Relaxed structures from a DFT study of In on Hf's site near the interface of amorphous HfO2 on amorphous In3GaZn2O8

They can include metastable forms and reference structures, such as a clean host or a free molecule. Learned potentials proposed many of the starting structures, and made any amorphous part.

A periodic cell (Ga10Hf39In31O160Zn20, charge +1), relaxed in HSE06:
260
Lattice="11 0 0 0 11 0 0 0 26.6804" pbc="T T T"
O 4.339 5.812 0.345
In 1.722 9.296 0.29
O 5.119 0.033 0.507
O 3.478 8.322 0.726
Ga 0.836 4.114 0.768
O 10.502 5.426 0.883
In 9.654 1.838 0.97
Zn 5.111 1.892 1.122
O 0.398 7.836 1.137
O 7.049 5.32 1.413
Zn 6.905 7.404 1.397
O 7.43 9.735 1.472
O 8.854 7.394 1.564
In 9.611 9.427 1.802
O 0.611 2.622 1.915
O 0.703 10.259 1.913
In 1.913 0.982 1.962
O 1.937 5.107 1.972
In 4.87 9.545 1.965
In 3.664 6.557 2.128
In 8.91 5.298 2.345
Zn 7.233 0.417 2.422
O 3.588 2.175 2.442
Zn 5.961 4.151 2.449
Ga 0.738 6.506 2.411
O 9.247 0.437 2.492
O 6.473 2.301 2.524
O 5.393 7.648 2.748
O 9.19 3.236 2.761
O 3.124 10.433 2.914
Zn 3.039 3.844 3.271
O 2.122 7.401 3.271
O 4.62 5.058 3.436
O 10.492 6.003 3.647
O 5.754 10.71 3.582
In 1.528 9.292 3.701
Zn 4.205 0.864 3.868
O 10.247 9.117 3.886
Zn 7.802 2.485 3.983
In 0.012 3.361 4.01
O 7.894 5.631 4.235
O 0.662 1.286 4.313
In 9.934 0.13 4.537
O 1.854 4.012 4.745
In 5.759 6.59 4.663
In 9.222 7.404 4.67
O 7.992 0.684 4.927
O 7.265 8.104 4.867
In 6.61 9.931 5.35
O 3.448 1.307 5.526
O 9.786 3.661 5.632
O 7.057 3.101 5.685
O 3.812 6.904 5.666
O 1.829 9.313 5.748
Ga 8.079 4.664 5.855
In 2.589 5.259 6.229
In 1.509 1.087 6.269
O 6.311 5.519 6.348
O 4.721 9.695 6.341
O 10.628 0.005 6.534
Ga 3.327 8.46 6.514
O 9.885 7.898 6.556
Ga 4.236 0.391 6.929
In 7.607 1.424 6.941
Zn 5.498 3.587 6.872
Zn 0.299 9.143 6.981
O 7.436 10.36 7.212
O 5.553 1.559 7.399
O 3.827 4.25 7.489
O 8.807 5.283 7.454
O 1.001 5.476 7.486
In 10.555 3.936 7.667
O 2.717 0.256 7.928
O 0.826 2.215 7.924
Ga 9.134 7.015 7.941
O 9.059 2.282 8.071
Zn 6.344 6.035 8.171
O 2.786 8.08 8.236
In 10.271 0.545 8.572
O 7.521 7.529 8.736
O 6.322 4.062 8.805
O 0.45 9.733 8.868
Zn 1.455 6.682 8.979
In 7.018 9.63 9.089
O 10.387 6.984 9.296
Zn 5.416 1.298 9.412
Zn 2.115 1.888 9.358
In 4.294 4.431 9.536
In 2.591 9.741 9.531
O 5.019 10.365 9.579
O 7.277 1.234 9.746
O 9.013 10.007 9.745
In 8 3.324 9.755
O 10.008 4.195 9.793
O 5.248 6.391 9.831
O 3.972 2.422 9.886
O 2.647 5.611 10.244
Ga 10.474 8.761 10.252
O 10.398 1.156 10.524
O 2.299 0.4 10.747
O 1.312 7.997 10.7
Ga 9.768 5.857 10.777
In 6.979 7.012 10.979
In 3.754 7.136 11.139
O 1.627 2.91 11.176
O 7.976 5.22 11.177
O 6.641 9.034 11.172
In 8.499 0.543 11.265
O 9.13 7.61 11.328
O 3.566 9.105 11.527
Ga 5.155 10.088 11.535
In 10.591 2.982 11.582
Zn 0.728 0.328 11.831
O 8.499 2.665 11.783
In 3.544 1.87 11.914
O 4.032 4.011 12.12
In 2.019 4.725 12.089
O 10.765 9.634 12.076
O 5.41 0.842 12.248
O 10.854 5.184 12.157
O 5.388 6.697 12.556
In 1.277 8.259 12.768
Zn 8.004 4.155 12.911
In 9.088 8.75 13.076
O 8.047 10.671 13.056
O 10.806 1.451 13.16
O 2.571 6.535 13.151
Ga 4.949 5.046 13.284
O 2.619 0.962 13.564
O 5.191 9.806 13.67
O 1.202 3.857 13.916
O 6.372 4.07 13.859
O 10.665 7.428 13.85
Zn 5.836 7.998 13.988
Hf 6.342 0.369 14.213
O 7.703 7.758 14.155
Hf 10.949 5.51 14.338
Zn 3.347 10.3 14.289
O 9.162 4.55 14.423
O 2.21 8.727 14.602
Zn 9.764 0.693 14.708
Hf 1.179 1.967 14.664
O 4.292 5.254 15.019
O 5.205 1.903 15.162
Hf 3.085 6.958 15.316
O 8.045 0.457 15.419
O 0.474 10.916 15.404
Zn 8.294 6.668 15.549
O 10.441 2.417 15.673
O 4.863 7.911 15.695
Hf 5.775 3.882 15.81
O 1.472 5.803 15.772
O 2.497 2.336 16.189
O 9.998 5.919 16.231
O 5.817 10.691 16.172
O 3.101 10.643 16.269
O 7.459 2.818 16.429
Hf 9.246 3.828 16.438
O 6.935 5.422 16.424
Hf 1.338 9.699 16.703
Hf 4.304 1.101 16.816
O 7.658 7.827 17.122
O 2.358 7.766 17.159
Hf 5.807 8.867 17.203
Hf 7.778 0.92 17.343
O 10.765 8.28 17.372
O 4.584 3.537 17.466
O 0.132 4.115 17.58
Hf 0.636 6.398 17.572
O 9.497 10.712 17.689
Hf 2.002 3.323 17.835
O 8.669 4.691 18.242
O 5.937 1.325 18.319
O 9.24 2.106 18.26
Hf 7.17 6.048 18.338
Hf 9.047 8.842 18.353
O 7.237 10.003 18.424
O 5.374 7.266 18.485
O 4.483 9.789 18.494
O 1.285 10.672 18.498
O 3.311 1.817 18.613
O 2.182 5.165 18.676
O 0.894 2.168 19.1
Hf 10.496 0.601 19.237
Hf 5.003 2.882 19.399
Hf 10.114 3.709 19.439
O 10.756 5.949 19.493
O 8.364 7.212 19.515
Hf 3.736 8.118 19.541
O 6.297 4.545 19.585
O 1.651 7.776 19.853
O 10.053 9.461 20.01
In 5.894 10.597 20.029
Hf 2.493 0.689 20.119
O 6.881 3.34 20.152
Hf 1.585 5.79 20.615
O 3.693 6.403 20.611
O 4.587 1.171 20.684
O 9.841 1.999 20.708
O 8.88 4.599 20.791
O 2.78 9.806 20.815
O 0.637 0.232 21.009
O 0.554 4.008 21.026
O 5.047 8.847 20.994
O 4.288 3.723 21.146
Hf 9.37 6.46 21.141
Hf 0.751 9.122 21.222
O 7.411 10.758 21.355
O 2.329 1.938 21.733
O 0.157 7.029 21.898
Hf 0.33 2.193 22.105
Hf 7.631 3.782 22.147
O 8.107 7.673 22.139
Hf 4.378 5.531 22.302
O 6.409 5.353 22.399
O 2.273 5.687 22.549
Hf 4.195 2.19 22.646
Hf 8.24 9.622 22.632
Hf 3.922 9.202 22.668
O 10.269 9.452 22.802
O 1.992 8.617 22.863
O 4.268 0.103 23.116
O 6.322 2.435 23.067
O 8.784 5.357 23.118
O 9.025 2.696 23.267
O 4.773 7.404 23.34
O 0.617 0.731 23.732
O 4.095 4.052 23.664
O 0.505 3.309 23.834
Hf 7.238 6.728 23.848
Hf 1.363 6.918 23.837
O 7.237 8.785 24.229
O 8.664 10.993 24.205
Hf 7.594 1.745 24.618
O 3.231 1.864 24.563
Hf 9.802 4.237 24.58
Hf 10.53 10.291 24.698
O 6.159 0.324 24.919
O 10.915 5.977 24.884
O 3.775 9.273 24.875
O 5.759 5.846 25.024
O 2.81 6.333 25.061
Hf 4.159 0.185 25.283
Hf 1.211 1.927 25.28
O 0.602 8.552 25.264
O 8.027 3.586 25.388
O 8.395 6.412 25.483
Hf 3.859 4.375 25.635
Hf 4.484 7.436 25.627
Hf 7.286 9.986 26.092
O 10.896 0.595 26.209
O 10.596 3.143 26.209
O 9.289 9.223 26.209
O 2.168 3.552 26.296
Zn 6.764 4.706 26.298
O 5.269 3.222 26.428
Hf 10.027 7.18 26.368
O 2.423 0.351 26.532
O 6.067 8.344 26.542
O 8.008 1.037 26.564

A periodic cell (Ga20Hf79In61O320Zn40, net moment 1 μB), relaxed in HSE06:
520
Lattice="11 11 0 -11 11 0 0 0 26.6804" pbc="T T T"
O 4.35 5.795 0.331
In 1.731 9.255 0.267
O 4.35 16.783 0.324
In 1.724 20.247 0.275
O -5.948 11.031 0.532
O 5.078 11.032 0.527
O -7.517 8.291 0.72
O 3.493 8.302 0.722
Ga 0.839 4.084 0.759
Ga 0.832 15.088 0.752
O -0.484 5.404 0.919
O -0.492 16.408 0.918
In -1.356 1.838 0.968
In -1.356 12.835 0.955
O 0.42 7.794 1.119
Zn -5.927 12.887 1.114
Zn 5.084 12.893 1.116
O 0.404 18.797 1.123
O -3.963 5.318 1.432
Zn -4.091 7.408 1.422
Zn 6.901 7.397 1.413
O -3.962 16.315 1.43
O -3.567 9.681 1.472
O 7.416 9.687 1.484
O -2.137 7.367 1.564
O -2.146 18.369 1.564
In -1.385 9.411 1.792
In -1.388 20.405 1.801
O 0.61 2.599 1.92
O 0.702 10.225 1.895
In -9.093 11.949 1.934
In 1.906 11.955 1.929
O 0.607 13.601 1.914
O 0.699 21.223 1.903
O 1.948 5.077 1.967
In -6.147 9.527 1.963
In 4.855 9.535 1.97
O 1.942 16.078 1.963
In 3.665 6.54 2.109
In 3.664 17.533 2.102
Zn -3.781 11.418 2.315
Zn 7.221 11.416 2.35
In -2.096 5.284 2.351
Ga 0.738 6.47 2.404
O -7.435 13.159 2.44
O 3.57 13.161 2.435
Zn -5.057 15.138 2.442
In -2.099 16.283 2.356
Ga 0.735 17.471 2.404
O -1.761 11.424 2.482
O 9.237 11.418 2.488
O -4.547 13.292 2.516
O 6.46 13.296 2.518
Zn 5.951 15.143 2.458
O -1.82 3.22 2.769
O -5.619 7.634 2.756
O 5.385 7.638 2.754
O -1.822 14.221 2.771
O -7.888 10.415 2.924
O 3.111 10.421 2.921
Zn 3.029 3.828 3.271
O 2.121 7.375 3.266
Zn 3.025 14.83 3.266
O 2.121 18.373 3.261
O 4.611 5.048 3.44
O 4.607 16.047 3.441
O -5.237 10.712 3.553
O 5.756 10.717 3.567
O -0.506 5.99 3.656
In 1.522 9.266 3.69
O -0.508 16.992 3.657
In 1.523 20.262 3.696
O -0.753 9.109 3.881
Zn -6.797 11.849 3.856
Zn 4.197 11.856 3.859
O -0.755 20.107 3.888
In 0.008 3.352 4.009
Zn -3.226 13.452 3.975
Zn 7.781 13.459 3.981
In 0.005 14.352 4.005
O -3.108 5.632 4.238
O -3.106 16.635 4.243
O 0.65 1.283 4.319
O 0.653 12.284 4.313
In -1.071 11.125 4.526
In 9.929 11.123 4.534
In -5.247 6.59 4.663
In 5.757 6.587 4.663
In -1.779 7.398 4.666
In -1.779 18.397 4.675
O 1.851 4.003 4.753
O 1.849 15.002 4.75
O -3.736 8.106 4.864
O 7.263 8.106 4.869
O -3.005 11.684 4.942
O 7.994 11.685 4.941
In -4.386 9.942 5.327
In 6.611 9.939 5.335
O -7.548 12.31 5.515
O 3.451 12.316 5.519
O -1.208 3.673 5.635
O -1.203 14.677 5.638
O 3.815 6.909 5.668
O -9.176 9.301 5.744
O 1.824 9.303 5.738
O -3.939 14.101 5.684
O 7.057 14.102 5.686
O 3.812 17.909 5.67
Ga -2.919 4.662 5.854
Ga -2.914 15.659 5.856
In 2.593 5.261 6.223
In 2.59 16.261 6.222
O -4.691 5.523 6.35
O -6.28 9.705 6.323
O 4.718 9.707 6.326
In -9.489 12.096 6.263
In 1.51 12.099 6.261
O -4.688 16.52 6.351
O -1.118 7.91 6.549
Ga -7.671 8.468 6.514
Ga 3.328 8.469 6.51
O -0.373 11.014 6.53
O 10.628 11.009 6.535
O -1.115 18.907 6.556
Ga -6.759 11.399 6.923
Ga 4.239 11.401 6.925
Zn -5.498 14.594 6.876
Zn 5.499 14.596 6.88
Zn 0.297 9.154 6.976
In -3.391 12.426 6.953
In 7.606 12.427 6.954
Zn 0.299 20.152 6.984
O -3.579 10.362 7.204
O 7.423 10.363 7.208
O -5.448 12.569 7.399
O 5.55 12.571 7.402
O 3.829 4.26 7.492
O -2.193 5.296 7.451
O 1.006 5.492 7.48
O 3.827 15.266 7.496
O -2.193 16.294 7.456
O 1.007 16.495 7.482
In -0.439 3.953 7.664
In -0.436 14.954 7.666
O 0.833 2.229 7.918
Ga -1.868 7.029 7.937
O -8.282 11.265 7.916
O 2.716 11.267 7.916
O 0.835 13.231 7.92
Ga -1.861 18.026 7.945
O -1.934 2.297 8.066
O -1.933 13.299 8.067
Zn -4.655 6.049 8.172
O 2.793 8.097 8.235
Zn -4.647 17.046 8.173
O 2.795 19.097 8.241
In -0.716 11.562 8.569
In 10.281 11.56 8.572
O -3.478 7.544 8.733
O 7.527 7.542 8.737
O -4.673 15.073 8.807
O 6.323 15.078 8.808
O 0.458 9.749 8.86
O 0.46 20.748 8.869
Zn 1.459 6.703 8.973
Zn 1.462 17.702 8.979
In -3.981 9.648 9.087
In 7.02 9.646 9.089
O -0.608 7.003 9.283
O -0.6 18.002 9.291
Zn -5.583 12.313 9.419
Zn 5.415 12.314 9.422
Zn -8.886 12.913 9.36
Zn 2.116 12.913 9.362
In 4.298 4.449 9.542
In -8.401 9.764 9.531
In 2.596 9.763 9.528
In 4.293 15.456 9.546
O -5.989 10.38 9.571
O 5.014 10.382 9.57
In -2.992 3.346 9.748
O -1.98 10.029 9.732
O 9.021 10.028 9.737
O -3.716 12.247 9.726
O 7.283 12.249 9.727
In -2.988 14.347 9.749
O -0.983 4.216 9.785
O -5.749 6.411 9.83
O 5.258 6.404 9.828
O -0.976 15.219 9.79
O -7.028 13.439 9.882
O 3.973 13.445 9.886
O 2.649 5.635 10.235
O 2.645 16.637 10.249
Ga -0.518 8.784 10.251
Ga -0.513 19.784 10.261
O -0.593 1.182 10.521
O -0.589 12.183 10.518
O 1.308 8.017 10.695
O -8.699 11.427 10.742
O 2.302 11.428 10.739
O 1.316 19.02 10.712
Ga -1.222 5.885 10.768
Ga -1.213 16.886 10.779
In -4.015 7.038 10.987
In 6.99 7.036 10.988
In 3.762 7.155 11.133
In 3.756 18.163 11.14
O 1.631 2.939 11.171
O -3.012 5.25 11.162
O -4.364 9.058 11.16
O 6.636 9.054 11.158
O 1.636 13.946 11.184
O -3.004 16.251 11.164
O -1.858 7.642 11.318
In -2.489 11.568 11.254
In 8.506 11.568 11.256
O -1.851 18.643 11.324
O -7.435 9.132 11.53
O 3.562 9.125 11.513
Ga -5.847 10.114 11.537
Ga 5.152 10.111 11.538
In -0.405 3.01 11.585
In -0.401 14.011 11.583
O -2.5 2.691 11.768
Zn -10.259 11.364 11.845
Zn 0.744 11.365 11.845
O -2.496 13.692 11.768
In -7.452 12.898 11.919
In 3.55 12.905 11.921
O 4.035 4.045 12.099
In 2.02 4.756 12.088
O -0.14 5.213 12.149
O -0.22 9.668 12.069
O 4.033 15.054 12.111
In 2.019 15.763 12.11
O -0.216 20.668 12.082
O -5.587 11.869 12.219
O 5.41 11.87 12.219
O -0.137 16.215 12.166
O -5.608 6.738 12.546
O 5.393 6.728 12.543
In 1.298 8.299 12.764
In 1.302 19.305 12.786
Zn -2.982 4.191 12.903
Zn -2.964 15.194 12.907
O -2.945 10.691 13.033
O 8.053 10.689 13.036
O 2.582 6.566 13.138
In -1.895 8.779 13.075
In -1.898 19.78 13.08
O -0.19 1.492 13.157
O -0.188 12.495 13.154
O 2.585 17.581 13.164
Ga 4.962 5.073 13.267
Ga 4.957 16.087 13.278
O -8.391 11.993 13.562
O 2.606 11.999 13.556
O -5.807 9.848 13.67
O 5.194 9.839 13.65
O -0.318 7.468 13.841
O -4.617 15.08 13.802
O 6.375 15.097 13.818
O 1.21 3.898 13.918
O -0.319 18.476 13.857
Zn -5.141 8.041 13.982
Zn 5.853 8.032 13.98
O 1.218 14.915 13.953
O -3.282 7.739 14.104
O 7.715 7.731 14.1
Hf -4.649 11.408 14.214
Hf 6.346 11.403 14.216
Hf -0.046 5.552 14.341
Zn -7.636 10.358 14.338
Zn 3.362 10.353 14.309
O -1.816 4.569 14.405
O -1.812 15.585 14.417
Hf -0.037 16.566 14.37
O 2.232 8.756 14.599
O 2.223 19.762 14.646
Hf 1.18 2.013 14.682
Zn -1.223 11.709 14.699
Zn 9.771 11.725 14.7
Hf 1.175 13.01 14.684
O 4.306 5.284 14.999
O 4.304 16.306 15.01
O -5.795 12.921 15.1
O 5.21 12.929 15.103
Hf 3.101 6.985 15.315
Hf 3.125 18.001 15.347
O -10.522 10.943 15.395
O 0.476 10.929 15.389
O -2.938 11.447 15.401
O 8.058 11.457 15.402
Zn -2.719 6.727 15.582
Zn -2.716 17.714 15.574
O -0.564 2.433 15.666
O -6.114 7.978 15.678
O 4.87 7.953 15.671
O -0.569 13.427 15.661
O 1.471 5.856 15.773
Hf -5.189 14.897 15.775
Hf 5.807 14.902 15.791
O 1.478 16.914 15.815
O -0.999 5.947 16.227
O 5.827 10.739 16.156
O -5.156 10.759 16.18
O -8.545 13.373 16.225
O 2.45 13.364 16.224
O -0.998 16.947 16.249
O -7.899 10.717 16.297
O 3.099 10.713 16.259
Hf -1.748 3.865 16.43
O -4.061 5.461 16.393
O -3.521 13.811 16.396
O 7.48 13.825 16.393
Hf -1.744 14.856 16.438
O -4.055 16.447 16.389
Hf -9.646 9.74 16.689
Hf 1.372 9.729 16.686
Hf -6.666 12.207 16.846
Hf 4.322 12.204 16.83
O -3.358 7.943 17.077
O 7.639 7.932 17.067
O 2.39 7.798 17.168
Hf -5.187 8.937 17.204
Hf 5.792 8.923 17.189
Hf -3.213 11.929 17.325
Hf 7.787 11.93 17.329
O -6.351 14.392 17.345
O 4.602 14.43 17.343
O 2.471 18.835 17.263
O -0.229 8.286 17.391
O -0.217 19.293 17.397
O 0.138 4.118 17.592
Hf 0.643 6.413 17.591
O 0.155 15.122 17.589
Hf 0.637 17.415 17.636
O -1.532 10.698 17.686
O 9.486 10.699 17.686
Hf 2.021 3.323 17.901
Hf 2.05 14.332 17.9
O -2.351 4.681 18.212
O -1.74 13.097 18.235
O -2.351 15.665 18.219
O -1.756 2.098 18.256
O -5.062 12.275 18.32
O 5.942 12.325 18.263
Hf -1.98 19.822 18.347
Hf -3.915 6.029 18.356
O -5.694 7.4 18.439
O 5.324 7.385 18.446
Hf -1.956 8.82 18.361
Hf -3.914 17.019 18.35
O -6.505 9.905 18.528
O 4.428 9.865 18.47
O -3.784 10.036 18.524
O 7.227 10.032 18.483
O -9.728 10.671 18.495
O 1.288 10.684 18.478
O 2.184 5.192 18.692
O -7.643 12.891 18.681
O 3.366 12.878 18.664
O 2.18 16.205 18.712
O 0.897 2.146 19.126
O 0.914 13.164 19.127
Hf -0.523 0.591 19.244
Hf -0.496 11.582 19.225
O -5.001 15.792 19.329
O 5.982 15.808 19.319
Hf -0.936 3.706 19.43
Hf -7.375 8.164 19.394
Hf -5.763 13.991 19.446
Hf -0.928 14.69 19.428
O -0.283 5.925 19.496
O -2.654 7.204 19.511
Hf 3.712 8.159 19.5
Hf 5.241 13.992 19.451
O -0.307 16.889 19.51
O -2.65 18.192 19.501
O 1.597 7.77 19.803
O 1.506 18.747 19.762
In 5.815 10.713 19.945
O -0.958 9.494 20.01
Hf -5.101 10.709 20.033
Hf -8.51 11.691 20.095
Hf 2.51 11.713 20.108
O -1.043 20.505 20.054
O -4.172 13.419 20.505
O 6.844 13.494 20.531
Hf 1.558 5.807 20.62
Hf 1.538 16.798 20.637
O -1.161 1.981 20.714
O -2.266 4.538 20.726
O 3.667 6.495 20.658
O -6.491 12.041 20.727
O 4.509 12.124 20.742
O -1.158 12.959 20.697
O -2.271 15.503 20.739
O 3.627 17.587 20.666
O -8.283 9.733 20.75
O 2.762 9.778 20.796
O -5.931 9.043 20.909
O 0.5 4.021 21.029
O 5.092 8.947 20.969
O -10.372 11.199 21.015
O 0.647 11.214 21.007
O 0.491 15.015 21.042
Hf -1.67 6.374 21.132
O 4.293 14.726 21.149
Hf -1.687 17.346 21.131
Hf 0.742 9.107 21.204
O 7.549 10.807 21.228
O -6.667 14.685 21.175
Hf 0.717 20.082 21.188
O -3.674 10.638 21.386
O -8.697 12.939 21.722
O 2.302 12.955 21.737
O 0.133 7.007 21.883
O 0.112 17.998 21.879
Hf -3.486 3.538 22.011
Hf -3.52 14.485 21.978
Hf 0.325 2.181 22.083
O -2.928 7.625 22.111
Hf 0.319 13.169 22.08
O -2.957 18.64 22.079
Hf 4.398 16.511 22.231
Hf 4.405 5.489 22.261
O -4.582 5.241 22.393
O -4.572 16.22 22.394
O 2.269 5.649 22.536
O 2.262 16.655 22.541
Hf -7.095 9.153 22.598
Hf 3.925 9.174 22.63
Hf 4.168 13.174 22.647
Hf -2.767 9.54 22.667
Hf 8.275 9.508 22.672
Hf -6.84 13.148 22.66
O 1.99 8.578 22.84
O -0.751 9.42 22.808
O 1.96 19.582 22.824
O -0.769 20.366 22.842
O -2.134 5.368 23.077
O -6.781 11.043 23.127
O 4.255 11.067 23.132
O -2.127 16.406 23.082
O -2.086 2.643 23.291
O -6.203 7.394 23.281
O 4.821 7.386 23.312
O -4.8 13.364 23.259
O 6.219 13.374 23.258
O -2.103 13.642 23.265
O 4.056 15.071 23.642
O 0.595 0.695 23.73
O 4.037 4.043 23.655
O 0.607 11.699 23.725
O 0.439 3.272 23.825
Hf -3.714 6.605 23.805
Hf 1.362 6.879 23.816
O 0.426 14.27 23.821
Hf -3.732 17.596 23.803
Hf 1.357 17.884 23.827
O -2.366 10.933 24.247
O 8.639 10.946 24.201
O -3.698 8.664 24.268
O 7.352 8.675 24.25
Hf -1.278 15.234 24.546
Hf -1.27 4.24 24.564
O -7.79 12.824 24.567
O 3.218 12.846 24.564
Hf -0.471 10.267 24.694
Hf -3.451 12.713 24.669
Hf 7.556 12.73 24.679
Hf -0.477 21.277 24.719
O -0.049 5.931 24.912
O -7.252 9.216 24.853
O 3.771 9.235 24.866
O -4.853 11.209 24.946
O 6.165 11.209 24.937
O -0.059 16.932 24.914
O -5.223 5.827 25.005
O 5.77 5.804 25.005
O 2.824 6.32 25.045
O 2.817 17.324 25.049
O 0.605 8.527 25.248
Hf 1.181 1.922 25.262
Hf -6.863 11.126 25.273
Hf 4.151 11.152 25.273
Hf 1.179 12.924 25.258
O 0.595 19.531 25.253
O -2.953 3.531 25.494
O -2.559 6.26 25.48
O -2.955 14.521 25.476
O -2.58 17.266 25.485
Hf 3.859 4.354 25.618
Hf -6.498 7.408 25.588
Hf 4.501 7.407 25.593
Hf 3.857 15.348 25.606
Hf -3.692 9.911 26.079
Hf 7.303 9.925 26.098
O -0.138 0.595 26.209
O -0.397 3.137 26.215
O -1.687 9.171 26.22
O -0.133 11.593 26.198
O -0.403 14.143 26.209
O -1.697 20.184 26.227
O 2.173 3.524 26.288
Zn -4.24 4.703 26.311
O 2.167 14.531 26.28
Zn -4.229 15.692 26.31
Hf -0.954 7.131 26.365
O -5.729 14.203 26.421
O 5.274 14.192 26.401
Hf -0.969 18.128 26.366
O 6.079 8.307 26.525
O -8.613 11.3 26.515
O 2.4 11.312 26.515
O -4.946 8.321 26.555
O -3.033 11.979 26.623
O 7.983 11.973 26.617
